BaCd₂ (space group #74), crystal structure from r²SCAN, cell edges a, b, c in order of increasing length; r2SCAN + Boltzmann transport with a constant mean free path (remark: this method missed its lab check; the mean Hall coefficient's sign depends on the scattering that is assumed; the bands' parts of the mean Hall coefficient nearly cancel, so unequal scattering could change even its sign); ordinary Hall effect (OHE) coefficient in a weak a-axis magnetic field at 295 K (negative for electrons): -3.79 ×10⁻¹⁰ m³/C; low-field ordinary Hall constant at 295 K for a field applied along the b direction (positive if hole-like): 4.64 ×10⁻¹⁰ m³/C; RH (ordinary, B → 0, B ∥ c, T = 295 K, negative if electron-like): -12.1 ×10⁻¹⁰ m³/C; directional mean of the ordinary Hall coefficient for ωcτ ≪ 1 at 295 K (RH < 0 for electrons): -3.73 ×10⁻¹⁰ m³/C